compound  space group  system  theory  remark  result
amorphous Al2O3 with 7.2 OH per nm²  -  tricarbonyl(trimethylenemethane)ruthenium adsorbed on a full inhibitor layer of ethanol (bound by EtOH + OH* → C2H5O* + H2O; 5.4 per nm²), less one molecule per cell,, 1.11 nm² cell  ωB97M-V//r²SCAN+rVV10  not checked against measurements; one patch of a glass that a learned potential made; the slab has a lower form  molecular adsorption energy (negative if bound) -0.79 eV
reaction Ir(EtCp)(chd)* → Ir(cyclo[C(CHCH3)CHCHCHCH])(chd)* + H* on Ir(111) precovered with 1.2 (EtCp) per nm²  -  1.61 nm² cell, chd: 1,3-cyclohexadiene  harmonic transition-state theory on optB88-vdW//rev-vdW-DF2  the same calculation in rev-vdW-DF2 missed its lab check on clean surfaces' barriers; may be too fast, as any rise to the separated fragments isn't counted  log10(kf/s⁻¹) at 200 °C 4.8; log10(kf/s⁻¹) at 300 °C 6.3; log10(kf/s⁻¹) at 400 °C 7.3
Hf substituting for Zr at the 180° domain wall on (100) in ferroelectric orthorhombic (Pca2_1) Hf0.5Zr0.5O2  -  with the tetragonal pattern kept and the polar layers in register, cations ordered in planes that alternate along c, charge 0, defect at (0.5, 0, 0.5) of the non-polar parent's cell, one defect per 51 Å² of wall  HSE06 on r²SCAN+rVV10 geometries  not checked against measurements; the fixed cell favours places midway through a step  trapping energy of the defect at the domain wall, positive if attractive 0.001 eV
Mo(CO)6 on the (0001) face of hydroxylated hexagonal La2O3 with 10.0 OH/nm²  -  coverage 0.83 per nm², intact  r²SCAN+rVV10  not checked against measurements; one of several forms of this termination; the surface is metastable, as it has a lower form; a bond of the surface opens  energy of adsorption, negative when adsorption is favorable -1.34 eV
β-Si3N4  -  interstitial H, charge -1  hybrid DFT (HSE06)  its small supercell probably lowers the symmetry  H–N distance (4th nearest N atom) 2.11 angstrom; bond-stretching force constant k between H and its 4th closest N atom 5.0 eV/Å²; H–N distance (5th nearest N atom) 2.12 angstrom; bond-stretching force constant k between H and its 5th closest N atom 3.9 eV/Å²; distance between H and its 3rd closest Si neighbor 2.24 angstrom; H–Si stretching force constant for the 3rd nearest Si atom -0.4 eV/Å²
Si(001)-(2×1):H with one Sn atom immediately below the reaction site, which is itself not part of the H coverage  -  reaction SiH2Cl2(g) → SiH2Cl* + Cl* (dissociative adsorption) at the two atoms of one dimer (bare Si and bare Si), 2.36 nm² cell  rev-vdW-DF2//r²SCAN+rVV10  r2SCAN+rVV10 missed its lab check on barriers  activation energy with respect to the adsorbed reactant 0.10 eV; saddle-point energy relative to the separated reactants -0.30 eV; reverse barrier 1.87 eV; overall energy barrier (largest rise from any state to a later one) 0.10 eV
bare Si0.5Ge0.5(100), with buckled dimers (p(2×2))  -  F atom (bonded to C; one of 6 alike) of intact adsorbed hexafluoroacetylacetone (enol), coverage 0.82 per nm²  r²SCAN ΔSCF on r²SCAN+rVV10 geometries  not checked against measurements; one random arrangement of the alloy  F 1s core-electron binding energy (CEBE) shift referenced to an isolated Hhfac molecule (F attached to C, 1.34 Å from the adjacent heavy atom) -1.49 eV; initial-state part of the F 1s shift (relative to F bonded to C in gaseous Hhfac, 1.34 Å from its heavy neighbour) -0.30 eV; final-state (screening) part of the F 1s shift (relative to F bonded to C in gaseous Hhfac, 1.34 Å from its heavy neighbour) -1.19 eV
TiTaN2  I41/amd  Ru on N's site, an ordered alloy  PBEsol on r²SCAN geometries  not checked against measurements  solution energy of Ru relative to bulk Ru and N2 7.32 eV
Al8Mo3  C2/m  antisite disorder, long-range order parameter 0.01, where 1 is ordered and 0 random  DFT-PBEsol  a cell changed shape, which a film might not allow  density 4.95 g/cm^3; ΔV/V0 vs. the defect-free crystal with equal site count (uncertainty ≥ 0.5 percentage points) 3.6 %
gas-phase dissociation HfH(vinyl)3⁺ (rearranged) → HfH(vinyl)2 + C2H3⁺  -  -  ωB97M-V//ωB97X-D3(BJ)  not checked against measurements  energy of dissociation at 0 K 5.71 eV
clean TiN (100) facet  -  (2,4-dimethylpentadienyl)(ethylcyclopentadienyl)ruthenium adsorbed on a full inhibitor layer of pyridine (bound by pyridine → C5H4N* + ½ H2; 4.5 per nm²), less one molecule per cell,, 1.78 nm² cell  r²SCAN+rVV10  not checked against measurements; its electronic state is in doubt  molecular adsorption energy (negative if bound) -0.68 eV
amorphous Ga2O3 (a-Ga2O3)  -  O atom (bonded to 3 Ga at 1.81 to 2.04 Å), defect-free, quenched sample 2  DFT (r2SCAN)  such values missed their lab check; a learned potential made the glass  ¹⁷O quadrupolar coupling constant C_Q 4.99 MHz; quadrupole asymmetry parameter η 0.73
SiF4* dissociation to SiF3* and F* on NiSi(010) with mixed Ni/Si termination (indexed with b < a < c)  -  -  rev-vdW-DF2  -  dTS(Si-F), breaking bond 1.71 angstrom; transition-state imaginary-mode wavenumber with immobile slab atoms, sign dropped 129 1/cm; transition-state net Bader charge of the adsorbate -0.41 e; ΔZPE‡ (forward) -0.04 eV
ScAuSi  P-6m2, #187  r2SCAN structure  DFT-PBEsol  -  ρλ along the a axis at constant λ 79.2 ×10⁻¹⁶ Ω m²; resistivity–mean free path product for transport along c, constant-λ approximation 85.8 ×10⁻¹⁶ Ω m²; ρ·λ (constant-MFP model, with ρ taken as 3/Tr σ) 81.3 ×10⁻¹⁶ Ω m²
O vacancy occupied by a single H atom in amorphous In-Ga-Zn-O (In:Ga:Zn = 10:1:1)  -  Fermi level at the conduction band minimum, against ½O2 and ½H2  DFT (r2SCAN)  a learned potential made the glass; not checked against measurements; some of its traps are shallow in r2SCAN, and may ionise in a larger cell  SD of E_form over sites (charge state -1) 0.73 eV
AlAs  -  migration of the H interstitial, path: the lowest for long-range travel, charge -1  DFT (r2SCAN)  not checked against measurements  ΔP_min, lowest principal value of the transition-state elastic dipole tensor less the orientational average of the ground-state one (P > 0 for expansion) -4.3 eV; second-largest eigenvalue of the migration dipole tensor P_sad − ⟨Pgs⟩, ground state averaged over its orientations, positive sign for dilation -3.6 eV; largest eigenvalue of ΔPij = Pij(saddle) − ⟨Pij(ground state)⟩ averaged over orientations (positive for lattice expansion) 11.2 eV